DFT results

| formula | space group | functional | result |
|---|---|---|---|
| full-Heusler Co2ZrGa | Fm-3m | DFT-r2SCAN | magnetic moment 0.0 μB/atom |
| La4SiSe2S | P2/m | r2SCAN+rVV10 | mean Bader charge (La) 1.58 e; mean Bader charge (Si) -1.93 e; mean Bader charge (Se) -1.43 e; mean Bader charge (S) -1.52 e |
| ScCo6Si4 | P-6m2 | DFT-r2SCAN | mean Bader charge (Sc) 1.64 e; mean Bader charge (Co) -0.44 e; mean Bader charge (Si) 0.25 e |
| C6H8N12Zn | P-1 | r2SCAN+rVV10 | mean Bader charge (Zn) 1.32 e; mean Bader charge (C) 0.84 e; mean Bader charge (N) -0.62 e; mean Bader charge (H) 0.14 e |